Simulation summary

## free-standing Hf<sub>0.5</sub>Zr<sub>0.5</sub>O<sub>2</sub> slab (parent phase: tetragonal P42/nmc, orientation: (001), cation layers: 6), Miller indices referred to a 3.6 × 3.6 × 5.2 Å cell, alternating Hf and Zr planes, 4 H<sub>2</sub>O adsorbed per 26 Å² cell on each surface
r2SCAN+rVV10 results
remark: not checked against measurements; the film left that phase as it relaxed, and what it became depends on the search
⟨q<sub>Bader</sub>⟩ of cations in cation layer 1 (surface layer = 1, average of both faces): 2.67 e
⟨q<sub>Bader</sub>⟩ of cations in cation layer 2 (surface layer = 1, average of both faces): 2.67 e
⟨q<sub>Bader</sub>⟩ of cations in cation layer 3 (surface layer = 1, average of both faces): 2.67 e

## free-standing (100) slab of polar orthorhombic (Pca21) ZrO<sub>2</sub> with 4 cation layers, polar axis along c, 2 H<sub>2</sub>O adsorbed on each surface per 26 Å² cell
r2SCAN+rVV10 results
remark: not checked against measurements
⟨q<sub>Bader</sub>⟩ of cations in cation layer 1 (surface layer = 1, average of both faces): 2.67 e
⟨q<sub>Bader</sub>⟩ of cations in cation layer 2 (surface layer = 1, average of both faces): 2.68 e

## β-Ga<sub>2</sub>O<sub>3</sub>(001) slab in vacuum (6 cation layers, bulk space group C2/m), indexed using lattice parameters 12.2, 3.0 and 5.8 Å, 2×1 simulation cell, 1 NH<sub>3</sub> per 37 Å² added to each of the two surfaces
r2SCAN+rVV10 results
remark: not checked against measurements
⟨q<sub>Bader</sub>⟩ of cations in cation layer 1 (surface layer = 1, average of both faces): 1.89 e
⟨q<sub>Bader</sub>⟩ of cations in cation layer 2 (surface layer = 1, average of both faces): 1.95 e
⟨q<sub>Bader</sub>⟩ of cations in cation layer 3 (surface layer = 1, average of both faces): 1.95 e

## slab model of the monoclinic HfO<sub>2</sub> (-111) surface (P21/c, free-standing, 5 cation layers), HCl adsorbed on both faces, 3 per 44 Å² on each
r2SCAN+rVV10 results
remark: not checked against measurements
⟨q<sub>Bader</sub>⟩ of cations in cation layer 1 (surface layer = 1, average of both faces): 2.63 e
⟨q<sub>Bader</sub>⟩ of cations in cation layer 2 (surface layer = 1, average of both faces): 2.65 e
⟨q<sub>Bader</sub>⟩ of cations in cation layer 3 (surface layer = 1, average of both faces): 2.66 e

## free-standing (100) film of 2 cation layers cut from body-centred tetragonal (P42/mnm) ZnO, clean slab, indexed to a 5.5 × 5.5 × 3.3 Å bulk cell
r2SCAN+rVV10 results
remark: not checked against measurements
⟨q<sub>Bader</sub>⟩ of cations in cation layer 1 (surface layer = 1, average of both faces): 1.26 e

## 6-cation-layer rutile (P42/mnm) TiO<sub>2</sub>(100) slab in vacuum, (2×2) surface cell, 3 × (O → NH) substitution per face per 54 Å²
r2SCAN+rVV10 results
remark: not checked against measurements; sensitive to the arrangement of H
mean QTAIM charge of the cations in cation plane 1 from the surface with the higher vacuum level: 2.23 e
mean QTAIM charge of the cations in cation plane 2 from the surface with the higher vacuum level: 2.33 e
mean QTAIM charge of the cations in cation plane 3 from the surface with the higher vacuum level: 2.36 e
mean QTAIM charge of the cations in cation plane 4 from the surface with the higher vacuum level: 2.36 e
mean QTAIM charge of the cations in cation plane 5 from the surface with the higher vacuum level: 2.33 e
mean QTAIM charge of the cations in cation plane 6 from the surface with the higher vacuum level: 2.23 e

## freestanding (0001)-oriented α-Al<sub>2</sub>O<sub>3</sub> (corundum structure, R-3c) film 8 cation layers thick, top and bottom surfaces each with 1 NH<sub>3</sub> added per 20 Å², Miller indices of the 4.8 × 4.8 × 13.0 Å cell
r2SCAN+rVV10 results
remark: not checked against measurements
⟨q<sub>Bader</sub>⟩ of cations in cation layer 1 (surface layer = 1, average of both faces): 2.49 e
⟨q<sub>Bader</sub>⟩ of cations in cation layer 2 (surface layer = 1, average of both faces): 2.52 e
⟨q<sub>Bader</sub>⟩ of cations in cation layer 3 (surface layer = 1, average of both faces): 2.52 e
⟨q<sub>Bader</sub>⟩ of cations in cation layer 4 (surface layer = 1, average of both faces): 2.52 e

## a free-standing (110) film of 10 cation layers cut from rock salt (Fm-3m) MgO, 2×2 cell, with 7 H2O taken up on each face per 50 Å² cell
r2SCAN+rVV10 results
remark: not checked against measurements
⟨q<sub>Bader</sub>⟩ of cations in cation layer 1 (surface layer = 1, average of both faces): 1.68 e
⟨q<sub>Bader</sub>⟩ of cations in cation layer 2 (surface layer = 1, average of both faces): 1.67 e
⟨q<sub>Bader</sub>⟩ of cations in cation layer 3 (surface layer = 1, average of both faces): 1.67 e
⟨q<sub>Bader</sub>⟩ of cations in cation layer 4 (surface layer = 1, average of both faces): 1.67 e
⟨q<sub>Bader</sub>⟩ of cations in cation layer 5 (surface layer = 1, average of both faces): 1.67 e

## free-standing (01-11) film of 2 cation layers cut from hexagonal (P-3m1) La2O3, clean slab, indexed to a 3.9 × 3.9 × 6.1 Å bulk cell
r2SCAN+rVV10 results
remark: not checked against measurements
⟨q<sub>Bader</sub>⟩ of cations in cation layer 1 (surface layer = 1, average of both faces): 2.07 e

## freestanding (10-10)-oriented film of wurtzite GaN (P63mc, 7 cation layers thick), clean slab
r2SCAN+rVV10 results
remark: not checked against measurements
⟨q<sub>Bader</sub>⟩ of cations in cation layer 1 (surface layer = 1, average of both faces): 1.57 e
⟨q<sub>Bader</sub>⟩ of cations in cation layer 2 (surface layer = 1, average of both faces): 1.61 e
⟨q<sub>Bader</sub>⟩ of cations in cation layer 3 (surface layer = 1, average of both faces): 1.62 e
⟨q<sub>Bader</sub>⟩ of cations in cation layer 4 (surface layer = 1, average of both faces): 1.62 e